Q: What does RPBE ΔSCF on r²SCAN+rVV10 geometries give for a surface Al atom (bonded to 6 Ru and 3 Al, and to O of the adsorbate; level with the adsorbate-free surface's top heavy atom) beside intact adsorbed OH on bare RuAl(110) (coverage 1.00 per nm²) (remark: its lab check passed, but had no case like this)?
A: The EB(Al 2p3/2) − EB(substrate Al 2p3/2) is 0.68 eV.